Calculated properties

Q: What does r²SCAN give for orthorhombic TcIr₂ (Cmcm)?
A: The volume is 14 Å^3/atom.